formula  case  theory  remark  result
amorphous In-Ga-Zn oxide (In:Ga:Zn = 3:2:1)  In atom (bonded to 5 O; 2.57 Å from the defect) at interstitial H (charge +1; as a hydroxyl; nearest metals In at 2.3 Å, In at 2.5 Å, In at 2.6 Å, Zn at 2.7 Å and In at 2.8 Å)  LAK on r2SCAN geometries  such values missed their lab check, which had only other elements; a learned potential made the glass  quadrupole coupling constant C_Q of ¹¹⁵In 250 MHz
a-InGaZnO (In:Ga:Zn = 1:2:1)  O atom (neighbours Ga at 1.81 Å (which has 4 O), In at 2.07 Å (4 O), In at 2.42 Å (6 O); 2.03 Å from the defect) at an O vacancy (charge +2; the missing O was bonded to 1 In and 2 Ga; nearest metals Ga at 2.0 Å, In at 2.4 Å, Ga at 3.0 Å, Ga at 3.1 Å and Ga at 3.2 Å)  r²SCAN  such values missed their lab check; a learned potential made the glass  C_Q (e²qQ/h) of ¹⁷O 6.16 MHz; quadrupolar asymmetry 0.38
Si vacancy with added 3 H near the interface of nitrided SiO2 on 4H-SiC(11-20)  depth 2.2 Å in 4H-SiC, interface 1  HSE06  one site in one model; the defect moves or rebonds away from this site; not checked against measurements  binding energy (positive if bound) relative to 3 separate atoms of interstitial H 6.8 Å into the 4H-SiC (Fermi level at the VBM of 4H-SiC) 4.48 eV
amorphous InGaO_x (In/Ga = 1/5)  O atom (bonded to 2 In and 1 Ga at 1.87 to 2.13 Å), undefected host, quenched structure no. 6  LAK on r2SCAN geometries  such values missed their lab check; a learned potential made the glass  C_Q (e²qQ/h) of ¹⁷O 4.43 MHz